{"formula": "Sn₄SSeTe₆", "sg": "Pm", "case": "in the Mo₄SSeTe₆ lattice", "xc": "rev-vdW-DF2", "mean distance to the closest neighbouring atom [angstrom]": 2.832, "mean bond length between the Sn site and its 6 nearest neighbours [angstrom]": 3.003}
{"formula": "wurtzite carborundum", "case": "uniaxial [0001] strain of +1%", "xc": "GLLB-SC", "computed Eg [eV]": 3.78, "measured": "unstrained SiC (2H, P63mc): band gap = 3.3 eV"}
{"formula": "GeSi5N8", "sg": "Pm", "case": "-0.75% biaxial strain in the (001) plane", "xc": "GFN1-xTB (tight binding)", "hole conductivity effective mass (directional harmonic mean) [m_0]": 1.865, "total energy per atom referenced to zero strain [meV atom⁻¹]": 1.309, "⟨σ∥⟩ (tension positive) [GPa]": -2.438}
{"formula": "GaAlN2", "sg": "P3m1", "xc": "DFT (r2SCAN)", "remark": "doubtful: it includes the strain energy of another functional's geometry", "E_f [eV per atom]": -1.10}